Computed values

DFT (LDA) predicts that a 2D form of S1 Se1 W1 (two layers, turned 180°, S over Se) (remark: doubtful) has an ionization potential of 4.7 eV.
PET-OMat-S (machine-learned potential) gives Cu2 Pd1 Sn1 (Pmn2_1, No. 31) a bulk modulus of 122 GPa.